According to HSE06, double perovskite Ca$_{2}$CrTaO$_{6}$ has an E$_{form}$ of -3.0 eV/atom.